DFT results

Bi$_{2}$Mo$_{3}$O$_{10}$(TeO$_{3}$)$_{2}$ [C2/c] was studied in r2SCAN, where its electrons per atom (filled shells, Te 5s) equals 1.4, its band centre from the valence band top (filled shells, Te 5s) equals -8.04 eV, its electrons per atom (filled shells, Te 5p) equals 1.8, its band centre from the valence band top (filled shells, Te 5p) equals -4.16 eV, its electrons per atom (filled shells, O 2p) equals 4.8 and its band centre from the valence band top (filled shells, O 2p) equals -2.64 eV.
Within r2SCAN, Ca$_{4}$H$_{5}$Si$_{3}$B$_{5}$O$_{20}$ [P1] is found to have an electrons per atom (filled shells, O 2p) of 5.1 and a band centre from the valence band top (filled shells, O 2p) of -3.06 eV.
Within r2SCAN, Y$_{6}$C$_{2}$PS$_{3}$ [C2/m] is found to have an electrons per atom (filled shells, Y 4d) of 1.9, an electrons per atom (filled shells, C 2p) of 3.4, a band centre from the Fermi level (filled shells, C 2p) of -1.95 eV, an electrons per atom (filled shells, P 3p) of 4.0, a band centre from the Fermi level (filled shells, P 3p) of -3.06 eV and an electrons per atom (filled shells, S 3p) of 4.7.
YHf2P3 [Immm] was studied in r2SCAN, where its electrons per atom (filled shells, Y 4d) equals 2.2, its electrons per atom (filled shells, Hf 5d) equals 3.0, its electrons per atom (filled shells, P 3p) equals 3.9 and its band centre from the Fermi level (filled shells, P 3p) equals -4.02 eV.
Within r2SCAN, Ba2Pd6SnAs [R-3m] is found to have an electrons per atom (filled shells, Sn 5p) of 3.0, a band centre from the Fermi level (filled shells, Sn 5p) of -3.05 eV, an electrons per atom (filled shells, As 4s) of 1.5, a band centre from the Fermi level (filled shells, As 4s) of -12.24 eV, an electrons per atom (filled shells, As 4p) of 3.8 and a band centre from the Fermi level (filled shells, As 4p) of -4.06 eV.
Within r2SCAN, Y$_{5}$NiIr$_{4}$ intermetallic [P4/mmm] is found to have an electrons per atom (filled shells, Y 4d) of 2.1, a band centre from the Fermi level (filled shells, Y 4d) of -2.75 eV, an electrons per atom (filled shells, Ni 3d) of 8.9, a band centre from the Fermi level (filled shells, Ni 3d) of -1.71 eV, an electrons per atom (filled shells, Ir 5d) of 8.1 and a band centre from the Fermi level (filled shells, Ir 5d) of -2.59 eV.
Within r2SCAN, Co2HfGe [Cmcm] is found to have an electrons per atom (filled shells, Ge 4p) of 3.2 and a band centre from the valence band top (filled shells, Ge 4p) of -4.16 eV.
Within r2SCAN, CaGa2Al4 [Cmmm] is found to have an electrons per atom (filled shells, Ga 4s) of 1.1, a band centre from the Fermi level (filled shells, Ga 4s) of -6.78 eV, an electrons per atom (filled shells, Ga 4p) of 2.6, a band centre from the Fermi level (filled shells, Ga 4p) of -3.25 eV, an electrons per atom (filled shells, Al 3p) of 2.1 and a band centre from the Fermi level (filled shells, Al 3p) of -4.31 eV.
Within r2SCAN, Na$_{2}$Ra$_{2}$UO$_{2}$S$_{4}$ [P$\bar{1}$] is found to have an electrons per atom (filled shells, S 3p) of 5.0 and a band centre from the valence band top (filled shells, S 3p) of -0.99 eV.
Within r2SCAN, PtZnGa intermetallic [P4/nmm] is found to have an electrons per atom (filled shells, Ga 4p) of 2.1 and a band centre from the Fermi level (filled shells, Ga 4p) of -4.16 eV.
Within r2SCAN, NbMnPt$_{6}$ intermetallic [P4/mmm] is found to have an electrons per atom (filled shells, Nb 4d) of 4.0, a band centre from the Fermi level (filled shells, Nb 4d) of -3.95 eV, an electrons per atom (filled shells, Mn 3d) of 5.4, a band centre from the Fermi level (filled shells, Mn 3d) of -3.04 eV, an electrons per atom (filled shells, Pt 5d) of 9.0 and a band centre from the Fermi level (filled shells, Pt 5d) of -3.70 eV.
Within r2SCAN, Zr$_{6}$Ir$_{5}$Pd intermetallic [P2/m] is found to have an electrons per atom (filled shells, Zr 4d) of 2.9, a band centre from the Fermi level (filled shells, Zr 4d) of -3.23 eV, an electrons per atom (filled shells, Ir 5d) of 8.0, a band centre from the Fermi level (filled shells, Ir 5d) of -3.42 eV, an electrons per atom (filled shells, Pd 4d) of 9.2 and a band centre from the Fermi level (filled shells, Pd 4d) of -3.81 eV.